Simulation summary

HSE06 run on orthorhombic Fe2AuO (No. 46) finished: computed energy gap = 0.00 eV
r2SCAN run on Y2Fe12As7 (P-6) finished: computed energy gap = 0.00 eV
r2SCAN run on tetragonal Ba2SrTi2O7 (No. 139) finished: computed energy gap = 2.35 eV
HSE06 run on orthorhombic Ca2ZrS4 (No. 55) finished: computed energy gap = 2.16 eV
r2SCAN run on tetragonal BaSrCd2F8 (No. 82) finished: computed energy gap = 5.14 eV
r2SCAN run on orthorhombic Sc3Au2Sn (No. 65) finished: computed energy gap = 0.00 eV
r2SCAN+rVV10 run on tetragonal RbSn2BrCl4 (No. 140) finished: computed energy gap = 2.84 eV
HSE06 run on monoclinic C8H8Cd2N16 (No. 14) finished: computed energy gap = 2.74 eV
HSE06 run on tetragonal Ac2HfO2N2 (No. 139) finished: computed energy gap = 2.17 eV
HSE06 run on monoclinic HfTiCo2Bi2 (No. 6) finished: computed energy gap = 1.17 eV
HSE06 run on Li3Fe(CO3)(PO4) (P21/m) finished: computed energy gap = 4.22 eV
HSE06 run on monoclinic K2TiS3 (No. 15) finished: computed energy gap = 2.12 eV
r2SCAN run on monoclinic TaPdPt4 (No. 12) finished: computed energy gap = 0.00 eV
r2SCAN run on monoclinic Ag8Zn4Ga (No. 12) finished: computed energy gap = 0.00 eV
HSE06 run on trigonal As2Po (No. 164) finished: computed energy gap = 0.00 eV
HSE06 run on triclinic AgPdCl4 (No. 2) finished: computed energy gap = 1.25 eV
HSE06 run on vacancy-ordered double perovskite Cs2SnBr6 (Fm-3m) finished: computed energy gap = 2.36 eV
r2SCAN run on TiNb4Ir5 (P4/mmm) finished: computed energy gap = 0.00 eV
HSE06 run on triclinic BiNpO4(OH)2 (No. 2) finished: computed energy gap = 2.45 eV
HSE06 run on NaTl2Cu2F7 (I4/mmm) finished: computed energy gap = 2.60 eV
HSE06 run on Cs3NpO4(OH)2·3H2O (C2/c) finished: computed energy gap = 3.83 eV
HSE06 run on rhombohedral CoTiF6 (No. 148) finished: computed energy gap = 3.94 eV
HSE06 run on Tl2Se3 (C2/c) finished: computed energy gap = 1.07 eV
r2SCAN run on tetragonal La4CuZn (No. 123) finished: computed energy gap = 0.00 eV